[HSE06-D3(BJ)//r²SCAN+rVV10] methylated amorphous SiO2 with 2.8 Si-CH3/nm² and 1.4 OH/nm² (model of SiOCH), RuO4 adsorbed, 1.45 nm² periodic slab model (remark: not checked against measurements; a lower, reacted state exists; one patch of a glass that a learned potential made; the slab may have a lower form): molecular adsorption energy (negative if bound) = -0.70 eV
[ωB97X-D3(BJ)] gaseous AlCl(OH)2, name: chlorodihydroxoaluminium: Al-Cl distance = 2.082 Å, Al-O distance (center to ligand) = 1.688 Å, smallest Cl-Al-O angle = 118 degrees, largest Cl-Al-O angle = 121 degrees, O-Al-O angle = 121 degrees
[binary-encounter-Bethe (BEB) theory on Hartree-Fock orbitals with an ωB97M-V threshold] gaseous InF3(NHMe2), name: (dimethylamine)trifluoroindium (remark: not checked against measurements): total electron-impact ionization cross section at 12 eV = 0.0208 Å², total electron-impact ionization cross section at 15 eV = 0.235 Å², total electron-impact ionization cross section at 20 eV = 2.11 Å², total electron-impact ionization cross section at 30 eV = 6.14 Å², total electron-impact ionization cross section at 50 eV = 10.7 Å², total electron-impact ionization cross section at 70 eV = 12.5 Å²
[r2SCAN] Lu2CoGa8 (space group P4/mmm), r2SCAN structure: ballistic conductance per area (across the (001) plane) = 0.340 ×10¹⁵ S/m², ballistic conductance per area (across the (100) plane) = 0.601 ×10¹⁵ S/m², ballistic conductance per area (across the (110) plane) = 0.631 ×10¹⁵ S/m², ballistic conductance per area (across the (101) plane) = 0.581 ×10¹⁵ S/m², ballistic conductance per area (across the (111) plane) = 0.615 ×10¹⁵ S/m²
[PBE0-D4//rev-vdW-DF2] solid C8H12Si (SMILES C=C[Si](C=C)(C=C)C=C), molecular crystal of Pbca symmetry, primitive cell containing 8 formula units (remark: the same calculation in rev-vdW-DF2 missed its lab check on differences between like compounds; melting and decomposition are ignored): log10 of the vapor pressure in Pa (-75 °C) = -0.4, log10 of the vapor pressure in Pa (-25 °C) = 2.9, log10 of the vapor pressure in Pa (25 °C) = 5.1, sublimation temperature at a vapor pressure of 1 Torr = 234 K
[LC-ωPBE-D3(BJ)/SMD//B3LYP-D4] Ge(OH)3-OSiH3 + H3O⁺ acid hydrolysis reaction (aqueous, Ge-O cleavage, SiGe oxide cluster model), 3 extra explicit H2O, [etchant] = 1 M, associative pathway (remark: this method missed its lab check; in ωB97M-V/SMD it lies below a neighboring minimum, so is no barrier from that side; probably too high, as the hydronium must stay beside the bond): Gibbs energy of the second transition state relative to the separated reactants (H transfer, 25 °C) = 56.6 kJ/mol
[DD-r²SCAN] monoclinic hafnium oxide, P replacing O (P_O), O site, CN = 4 (Hf), d_avg = 2.20 Å, M = 1 μB (q = +4), 0 μB (q = +3) (remark: it has rearranged away from the named sites; one charge is never the lowest (negative U); such values missed their lab check): emission width at 0 K (electron capture at charge +4) = 0.50 eV
[HSE06] CdI2-type hafnium disulfide, Cl replacing S (Cl_S) (remark: a further charge may be stable; this method missed its lab check): highest stable charge = 1 e, lowest stable charge = 0.00 e
[PBEsol on HSE06 geometries] corundum (alumina), N replacing O (N_O), charge 0, spin 1/2, about C2 symmetry, nucleus: O with 4 Al at 1.85 to 1.98 Å, 2.73 Å from the atom with the most spin, mean of 2 alike: isotropic ¹⁷O hyperfine coupling a = -1.18 MHz, axial ¹⁷O hyperfine coupling b (A∥ = a + 2b) = -3.12 MHz, quadrupole coupling eQVzz/h of ¹⁷O = 2.26 MHz, net spin on the atom (in its Voronoi cell) = 0.017 electrons
[r²SCAN+rVV10] stepped 4H-SiC(0001) surface with bilayer steps, H-terminated except at the reaction site, reaction Al(CH3)3(g) → Al(CH3)2* + CH3* (dissociative adsorption) at two neighbouring atoms of a step's edge (bare C and bare C), 2.62 nm² simulation cell: length of the new Al-C bond in the product = 2.02 Å, length of the new C-C bond in the product = 1.56 Å
[scalar-relativistic MP2] an isolated pair of neutral Kr atoms, lowest electronic state found, spin-unrestricted (remark: unlike r2SCAN's): net number of unpaired spins (1.2 Å apart) = 0.00
[transition-state theory on r²SCAN+rVV10 (no better than guessing on published processes)] uncovered Ru(0001) vs. NH2/NH-terminated amorphous Si3N4 (4.3 and 4.3 per nm² respectively), initial uptake of tricarbonyl(2,3-dimethylbutadiene)ruthenium after the inhibitor bis(dimethylamino)dimethylsilane (100 Pa; a layer with a one-molecule gap in each cell wherever it stays), precursor partial pressure 10 Pa (remark: this method missed its lab check on sticking probabilities; first steps on ideal surfaces, not a film's selectivity; one patch of a glass that a learned potential made; the slab has a lower form; this approach missed its lab check on selectivity; uptake on Ru(0001) may be too high): log10 of the uptake rate on Ru(0001) over that on Si3N4 (150 °C) = 17.0, log10 of the uptake rate on Ru(0001) over that on Si3N4 (250 °C) = 14.6, log10 of the uptake rate on Ru(0001) over that on Si3N4 (350 °C) = 12.9
[ωB97M-V/SMD//B3LYP-D4 with no outer waters] aqueous conversion of [Sb(C6H4O2)(OH)(H2O)] (seesaw, singlet, ligand bound by 2 phenolic O) to [Sb(C6H4O2)(OH)(H2O)2] (square pyramidal, singlet, ligand bound by 2 phenolic O), balanced by liquid water; ligand, in any protonation state: catecholate (remark: not checked against measurements): standard Gibbs energy change at 25 °C = 9.1 kJ/mol
[PW6B95-D3(BJ)//ωB97X-D3(BJ) (ωB97X-V for some structures)] gas-phase reaction WCl5 + cyclo[CH2SiH2CH2SiH2] → W(CH2SiH2CH2SiH2Cl)Cl4, second reactant: a molecular model of a carbosilane ring of two Si; surface modeled: a low-k organosilicate (remark: not checked against measurements; strong spin-orbit coupling is left out): activation enthalpy at 298 K (from separated reactants, doublet path) = 60.5 kJ/mol
[PBEsol ΔSCF on r²SCAN+rVV10 geometries] p(2×1)-O/Mo(110) (0.5 ML, threefold hollow), surface Mo atom (bonded to 2 O and 10 Mo, and to Cl of the adsorbate; 1.1 Å below the adsorbate-free surface's top heavy atom) beside reacted SiMe3Cl (split into C3H9Si (on O) and Cl (on Mo)), at a coverage of 0.89/nm² (remark: its lab check passed, but had no case like this; other products may be lower): core-level Mo 3d5/2 binding energy (from the Fermi level, calibrated to one measured line) = 228.27 eV, core-level Mo 3d5/2 binding-energy shift (relative to the substrate's own line) = 0.37 eV
[r²SCAN+rVV10//rev-vdW-DF2] Rh(CH3C(O)CHC(CH2)O)(acac)2 adsorbed on Rh(111), acac: acetylacetonate (remark: the same calculation in rev-vdW-DF2 missed its lab check; the slab's lower magnetic state isn't used): formation energy (against Rh(s), CH4(g), H2O(g) and H2(g)) = 14.45 eV